When iodide sodalite (Na4Al3Si3O12I) is calculated with r2SCAN meta-GGA, the calculated spin-orbit-corrected direct band-gap energy is 4.58 eV.
When Cu3TeS3Cl in R3m is calculated with r2SCAN meta-GGA, the calculated spin-orbit-corrected direct band-gap energy is 0.91 eV.
When the indium gallium telluride InGaTe3 in Cc, no. 9 is calculated with r2SCAN+rVV10, the calculated spin-orbit-corrected direct band-gap energy is 0.89 eV.
When CuScSnSe2S in Cmcm, no. 63 is calculated with r2SCAN meta-GGA, the calculated spin-orbit-corrected direct band-gap energy is 1.44 eV.